Computed values

crystal & case & functional & remark & result \\
\hline
interstitial O in amorphous In-Ga-Zn oxide (In:Ga:Zn = 4:2:3) & mean over sites & HSE06 (relaxed in HSE06) + transition-state theory with r2SCAN prefactors & a learned potential made the glass; not checked against measurements; it may sooner change its charge at most sites; a lower hop is often missed & log10 of the O-O bond-switching rate per second to another O pair over the lowest barrier, charge 0, T = 100 °C -5.2; log10 of the O-O bond-switching rate per second to another O pair over the lowest barrier, charge 0, T = 250 °C 0.0; log10 of the O-O bond-switching rate per second to another O pair over the lowest barrier, charge 0, T = 400 °C 2.9 \\
Cl_i in a-Ga-Zn-O (Ga:Zn = 1:2) & mean over sites & HISS + transition-state theory with r2SCAN prefactors & a learned potential made the glass; not checked against measurements; a lower hop is often missed; one hop doesn't show how mobile it is & log10 ν for the lowest-barrier Cl move to another site, ν in s⁻¹, q = -1, at 100 °C 0.4; log10 ν for the lowest-barrier Cl move to another site, ν in s⁻¹, q = -1, at 250 °C 3.9; log10 ν for the lowest-barrier Cl move to another site, ν in s⁻¹, q = -1, at 400 °C 5.8 \\
oxygen interstitial in melt-quenched amorphous InGaZnO4 (270 K/ps) & mean over sites & HSE06 (relaxed in HSE06) + transition-state theory with r2SCAN prefactors & a learned potential made the glass; not checked against measurements; it may sooner change its charge at some sites; a lower hop is often missed & lg of the lowest-barrier migration-hop rate of the surplus oxide ion in s⁻¹, charge -2, at 100 °C 2.1; lg of the lowest-barrier migration-hop rate of the surplus oxide ion in s⁻¹, charge -2, at 250 °C 5.1; lg of the lowest-barrier migration-hop rate of the surplus oxide ion in s⁻¹, charge -2, at 400 °C 6.8 \\
H_i in a-In-Si-O (In:Si = 5:1) & mean over sites & HISS + transition-state theory with r2SCAN prefactors & a learned potential made the glass; not checked against measurements; only 6 of 18 sites gave a value; in r2SCAN it would probably ionise first at some sites; a larger cell would probably lower r2SCAN's barrier at some sites & log10 k_hop(100 °C) in s⁻¹, minimum-Ea transfer of H from a metal cation to a lattice oxygen giving OH, charge state -1 -0.8; log10 k_hop(250 °C) in s⁻¹, minimum-Ea transfer of H from a metal cation to a lattice oxygen giving OH, charge state -1 3.2; log10 k_hop(400 °C) in s⁻¹, minimum-Ea transfer of H from a metal cation to a lattice oxygen giving OH, charge state -1 5.5 \\
H_i in a-In-W-Zn-O (In:W:Zn = 3:1:2) & mean over sites & DD-PBE0 + transition-state theory with r2SCAN prefactors & a learned potential made the glass; not checked against measurements & base-10 logarithm of the transition-state-theory rate (per second) of the lowest-barrier proton migration step to another O, q = +1, 100 °C 4.1; base-10 logarithm of the transition-state-theory rate (per second) of the lowest-barrier proton migration step to another O, q = +1, 250 °C 6.6; base-10 logarithm of the transition-state-theory rate (per second) of the lowest-barrier proton migration step to another O, q = +1, 400 °C 8.0 \\